DFT results

- trigonal Ra3Sb2S8 (P-3m1): r²SCAN+rVV10 Sb–S nearest-neighbor distance 2.30 Å, Ra–S nearest-neighbor distance 3.09 Å
- orthorhombic Zn10Ag2La (Fmmm): DFT (r2SCAN) Zn–Zn nearest-neighbor distance 2.57 Å, Ag–Ag nearest-neighbor distance 2.62 Å, La–Zn nearest-neighbor distance 3.24 Å
- tetragonal Ir2Rh5Mn (I4/mmm): DFT (r2SCAN) Rh–Ir nearest-neighbor distance 2.67 Å, Mn–Rh nearest-neighbor distance 2.69 Å
- tetragonal IrPuLi (P4/nmm): DFT (r2SCAN) Li–Li nearest-neighbor distance 2.75 Å, Pu–Ir nearest-neighbor distance 2.80 Å
- rhombohedral Zr2Ba3S6 (R-3c): r²SCAN+rVV10 Zr–S nearest-neighbor distance 2.58 Å, Ba–S nearest-neighbor distance 3.12 Å
- tetragonal NpCaNa2F8 (I-4m2): r²SCAN+U Np–F nearest-neighbor distance 2.27 Å, Ca–F nearest-neighbor distance 2.35 Å, Na–F nearest-neighbor distance 2.40 Å
- trigonal Cu2PbRb3F9 (P-3m1): DFT (r2SCAN) Cu–F nearest-neighbor distance 2.01 Å, Pb–F nearest-neighbor distance 2.38 Å, Rb–F nearest-neighbor distance 2.94 Å
- orthorhombic NiTaRb2S4 (Fddd): r²SCAN+rVV10 Ta–S nearest-neighbor distance 2.28 Å, Ni–S nearest-neighbor distance 2.29 Å, Rb–S nearest-neighbor distance 3.46 Å
- triclinic GaAu5Ag4 (P-1): DFT (r2SCAN) Au–Ga nearest-neighbor distance 2.81 Å, Ag–Au nearest-neighbor distance 2.85 Å
- monoclinic ZrAg2TlBr8 (P2/m): r²SCAN+rVV10 Zr–Br nearest-neighbor distance 2.63 Å, Ag–Br nearest-neighbor distance 2.74 Å, Tl–Br nearest-neighbor distance 2.82 Å
- orthorhombic Rh2NiLa4 (Fdd2): DFT (r2SCAN) La–Rh nearest-neighbor distance 2.84 Å, La–Ni nearest-neighbor distance 2.85 Å
- monoclinic Cd3K2F8 (C2/m): DFT (r2SCAN) Cd–F nearest-neighbor distance 2.21 Å, K–F nearest-neighbor distance 2.60 Å
- tetragonal HgBaI4 (I41/amd): r²SCAN+rVV10 Hg–I nearest-neighbor distance 2.81 Å, Ba–I nearest-neighbor distance 3.49 Å
- rhombohedral RuAgCa2O6 (R3): DFT (r2SCAN) Ru–O nearest-neighbor distance 1.88 Å, Ag–O nearest-neighbor distance 2.15 Å, Ca–O nearest-neighbor distance 2.27 Å
- triclinic Ca3Sr6Ba (P-1): DFT (r2SCAN) Sr–Ca nearest-neighbor distance 4.12 Å, Ca–Ca nearest-neighbor distance 4.16 Å, Ba–Sr nearest-neighbor distance 4.17 Å, Ba–Ca nearest-neighbor distance 4.21 Å
- Li7PuO6 (R3): r²SCAN+U Li–O nearest-neighbor distance 1.86 Å, Pu–O nearest-neighbor distance 2.13 Å